Calculations on Al$_{3}$Pd$_{2}$Sn (#224) with PBEsol (remark: doubtful) yield a mixing enthalpy with respect to Fm$\bar{3}$m PdAl$_{2}$ and Fm$\bar{3}$m PdSn$_{2}$ of 14.57 meV atom⁻¹.
With SCAN+rVV10, we obtain for Pd2AlSn3 (Pn-3m) (remark: doubtful: it includes the strain energy of another functional's geometry) a mixing enthalpy with respect to Fm$\bar{3}$m PdAl$_{2}$ and Fm$\bar{3}$m PdSn$_{2}$ of 26.51 meV atom⁻¹.